Computed values

PBE predicts that Cd4SeTe3 (space group P-4m2) has an elastic stiffness constant C13 of 31.12 GPa, an elastic stiffness constant C33 of 47.08 GPa, an elastic stiffness constant C44 of 17.99 GPa, a Poisson's ratio (Hill) of 0.338, a polycrystalline longitudinal sound velocity of 3.182 km/s and a transverse wave speed cT in a polycrystalline solid of 1.573 km/s.
RPBE gives Sr₂SbF (space group P4/mmm, No. 123) an elastic stiffness constant C13 of 11.74 GPa, an elastic stiffness constant C33 of 79.60 GPa, an elastic stiffness constant C44 of 18.32 GPa, a Poisson's ratio (Hill) of 0.230, a polycrystalline longitudinal sound velocity of 4.053 km/s and a transverse wave speed cT in a polycrystalline solid of 2.400 km/s.
AM05 predicts that SrCu₂S₂ (space group I4/mmm, No. 139) has an elastic stiffness constant C13 of 51.61 GPa, an elastic stiffness constant C33 of 139.8 GPa, an elastic stiffness constant C44 of 21.59 GPa, a Poisson's ratio (Hill) of 0.318, a polycrystalline longitudinal sound velocity of 4.782 km/s and a transverse wave speed cT in a polycrystalline solid of 2.471 km/s.
PBE predicts that ordered AlP₀.₂₅As₀.₇₅ (space group P3m1, No. 156) has an elastic stiffness constant C13 of 33.56 GPa, an elastic stiffness constant C33 of 147.7 GPa, an elastic stiffness constant C44 of 33.02 GPa, a Poisson's ratio (Hill) of 0.261, a HV (empirical estimate) of 6.071 GPa and a polycrystalline longitudinal sound velocity of 6.136 km/s.
r2SCAN gives SnSi₂Ge₃ (space group I-4m2, No. 119) an elastic stiffness constant C13 of 46.61 GPa, an elastic stiffness constant C33 of 126.3 GPa and an elastic stiffness constant C44 of 61.76 GPa.
vdW-DF-C09 predicts that RuNiBi₂ (space group P-3m1, No. 164) has an elastic stiffness constant C13 of 92.39 GPa, an elastic stiffness constant C33 of 182.6 GPa, an elastic stiffness constant C44 of 66.22 GPa, a Poisson's ratio (Hill) of 0.333, a polycrystalline longitudinal sound velocity of 3.796 km/s and a transverse wave speed cT in a polycrystalline solid of 1.898 km/s.
PBE gives YAlN₂ (space group R-3m, No. 166) an elastic stiffness constant C13 of 86.63 GPa, an elastic stiffness constant C33 of 403.6 GPa and an elastic stiffness constant C44 of 97.97 GPa.
PBE predicts that Pb₂SnTiO₆ (space group P4mm, No. 99) has an elastic stiffness constant C13 of 53.26 GPa, an elastic stiffness constant C33 of 52.46 GPa, an elastic stiffness constant C44 of 17.27 GPa, a Poisson's ratio (Hill) of 0.316, a polycrystalline longitudinal sound velocity of 3.800 km/s and a transverse wave speed cT in a polycrystalline solid of 1.972 km/s.
PBE+D3(BJ) gives In4Se3S (space group P3m1) an elastic stiffness constant C13 of 12.97 GPa, an elastic stiffness constant C33 of 35.01 GPa, an elastic stiffness constant C44 of 10.47 GPa and a Poisson's ratio (Hill) of 0.266.
PBE+D3 gives BaLi₂ (space group P6/mmm, No. 191) an elastic stiffness constant C13 of 7.33 GPa, an elastic stiffness constant C33 of 11.22 GPa, an elastic stiffness constant C44 of 9.50 GPa, a Poisson's ratio (Hill) of 0.238, a polycrystalline longitudinal sound velocity of 2.848 km/s and a transverse wave speed cT in a polycrystalline solid of 1.669 km/s.
PBEsol predicts that hafnium germanate (space group P-42₁m, No. 113) has an elastic stiffness constant C13 of 160.1 GPa, an elastic stiffness constant C33 of 481.3 GPa, an elastic stiffness constant C44 of 115.8 GPa, a Poisson's ratio (Hill) of 0.284, a polycrystalline longitudinal sound velocity of 6.919 km/s and a transverse wave speed cT in a polycrystalline solid of 3.802 km/s.
revPBE+D3 predicts that Al₅P₄Bi (space group I-4, No. 82) has an elastic stiffness constant C13 of 57.95 GPa, an elastic stiffness constant C33 of 114.0 GPa and an elastic stiffness constant C44 of 57.18 GPa.
PBEsol predicts that BiInN2 (space group P4/mmm) has an elastic stiffness constant C13 of 84.33 GPa, an elastic stiffness constant C33 of 254.7 GPa, an elastic stiffness constant C44 of 72.50 GPa, a Poisson's ratio (Hill) of 0.273, a polycrystalline longitudinal sound velocity of 4.986 km/s and a transverse wave speed cT in a polycrystalline solid of 2.786 km/s.
r2SCAN predicts that KMgScN₂ (space group P-4m2, No. 115) has an elastic stiffness constant C13 of 11.03 GPa, an elastic stiffness constant C33 of 70.34 GPa, an elastic stiffness constant C44 of 4.10 GPa and a Poisson's ratio (Hill) of 0.299.
PBEsol gives CoAl₃ (space group P4/mmm, No. 123) an elastic stiffness constant C13 of 65.15 GPa, an elastic stiffness constant C33 of 164.1 GPa, an elastic stiffness constant C44 of 11.00 GPa and a Poisson's ratio (Hill) of 0.357.
PBE predicts that NaInF₄ (space group R-3m, No. 166) has an elastic stiffness constant C13 of 30.05 GPa, an elastic stiffness constant C33 of 70.07 GPa, an elastic stiffness constant C44 of 24.20 GPa, a Poisson's ratio (Hill) of 0.322, a polycrystalline longitudinal sound velocity of 4.422 km/s and a transverse wave speed cT in a polycrystalline solid of 2.267 km/s.